orthorhombic KLaTi2O6 in Pmm2 / DFT (r2SCAN) / computed energy gap 2.26 eV